{"compound": "BeB2C2", "space_group": "Pmmn", "system": "(011) surface, ending in 2 C over Be", "method": "r2SCAN meta-GGA", "surface formation energy [J m-2]": 2.27}
{"compound": "Ti3Si(100)", "space_group": "#86", "system": "terminated by Ti over Si and Ti", "method": "r2SCAN meta-GGA", "surface formation energy [J m-2]": 2.08}
{"compound": "tetraindium triselenide(100)", "space_group": "#58", "system": "terminated by InSe2 over InSe", "method": "r2SCAN+rVV10", "surface formation energy [J m-2]": 0.55}
{"compound": "lanthanum monosilicide(100)", "space_group": "#63", "system": "terminated by LaSi over LaSi", "method": "r2SCAN meta-GGA", "surface formation energy [J m-2]": 1.32}
{"compound": "MgZn3Ga2", "space_group": "Immm", "system": "(100) surface, ending in MgZn3Ga2 over MgZn3Ga2", "method": "r2SCAN meta-GGA", "surface formation energy [J m-2]": 0.92}
{"compound": "orthorhombic-I ZrO2", "space_group": "Pbca", "system": "(001) surface, ending in O over Zr", "method": "r2SCAN meta-GGA", "surface formation energy [J m-2]": 1.67, "expt.": "ZrO2 (monoclinic, P21/c): mean surface energy 1.9 J/m² (surface enthalpy, derived from calorimetric data)"}
{"compound": "La2Mg4IrPd(010)", "space_group": "#38", "system": "terminated by La2Mg4IrPd over La2Mg4IrPd", "method": "r2SCAN meta-GGA", "surface formation energy [J m-2]": 1.00}
{"compound": "BaPbSi2O6(010)", "space_group": "#63", "system": "terminated by Ba over 4 O", "method": "r2SCAN meta-GGA", "surface formation energy [J m-2]": 0.66}
{"compound": "Li2Pd(10-11)", "space_group": "#191", "system": "terminated by Li over Pd", "method": "r2SCAN meta-GGA", "surface formation energy [J m-2]": 0.91}
{"compound": "HfNiGe(100)", "space_group": "#62", "system": "terminated by Hf over Ni", "method": "r2SCAN meta-GGA", "surface formation energy [J m-2]": 2.52}
{"compound": "hexagonal Mn5Si3(0001)", "space_group": "#193", "system": "terminated by half a plane of Mn over Mn3Si3", "method": "r2SCAN meta-GGA", "surface formation energy [J m-2]": 1.79}
{"compound": "Ba2SrAs4(010)", "space_group": "#43", "system": "terminated by BaAs over SrAs2", "method": "r2SCAN+rVV10", "surface formation energy [J m-2]": 0.58}
{"compound": "KNa2FeO3(110)", "space_group": "#62", "system": "terminated by KFeO over Na4O4", "method": "r2SCAN+U", "surface formation energy [J m-2]": 0.72}
{"compound": "GaTaF6(100)", "space_group": "#225", "system": "terminated by F over GaTaF4", "method": "r2SCAN meta-GGA", "surface formation energy [J m-2]": 0.03}
{"compound": "rocksalt chromium nitride(311)", "system": "terminated by half a plane of N over Cr", "method": "r2SCAN meta-GGA", "surface formation energy [J m-2]": 2.76}
{"compound": "Fe4Al3Ge(110)", "space_group": "#123", "system": "terminated by Fe4Al3Ge over Fe4Al3Ge", "method": "r2SCAN meta-GGA", "surface formation energy [J m-2]": 1.26}
{"compound": "PbGaO(BO3)", "space_group": "#62", "system": "(001) surface plane, terminated by O over Pb, B, 2 O, O and 2 Ga", "method": "r2SCAN meta-GGA", "surface formation energy [J m-2]": 1.06}
{"compound": "Ba3BiRuIrO9(010)", "space_group": "#9", "system": "terminated by half a plane of Ba2Bi2O2 over 4 O", "method": "r2SCAN meta-GGA", "surface formation energy [J m-2]": 0.66}
{"compound": "Ni3P-type Ta3Ge(110)", "system": "terminated by Ta over Ta, Ta and Ge", "method": "r2SCAN meta-GGA", "surface formation energy [J m-2]": 2.20}
{"compound": "thiospinel CuZr2S4(110)", "system": "terminated by half a plane of ZrS2 over CuZrS2", "method": "r2SCAN meta-GGA", "surface formation energy [J m-2]": 1.01}
{"compound": "CsMgCl3·6H2O(001)", "space_group": "#15", "system": "terminated by half a plane of CsCl2 over H", "method": "r2SCAN meta-GGA", "surface formation energy [J m-2]": 0.23}
{"compound": "perovskite strontium tantalum oxynitride(100)", "space_group": "#140", "system": "terminated by O over SrTaN", "method": "r2SCAN meta-GGA", "surface formation energy [J m-2]": 1.27}
{"compound": "orthorhombic Y2Mo3O12", "space_group": "Pbcn", "system": "(100) surface, ending in O over O and MoO", "method": "r2SCAN meta-GGA", "surface formation energy [J m-2]": 0.39}
{"compound": "Na2LiGaAs2(130)", "space_group": "#64", "system": "terminated by Na over As, Na, LiGa, As, Na and As", "method": "r2SCAN meta-GGA", "surface formation energy [J m-2]": 0.45}